Simulation summary

Si(111) with one H bonded to every outermost Si atom, etch step F2(g) → F (on a further H) + F (on a further Si), with the surface's Si-H parted, which frees HF (the first reaction of F2 near the Si-Si back bond of (*Si)SiF3; once the site has reacted with 2 HF), 1.15 nm² surface cell by r2SCAN+rVV10 → ZPVE correction to ΔE_rxn (product relative to separated reactants) 0.06 eV